Calculated properties

formula & symmetry & method & average volume per atom [A^3/atom] \\
\hline
Rb$_2$CdIn$_4$As & Pmmn & r2SCAN+rVV10 & 30.0 \\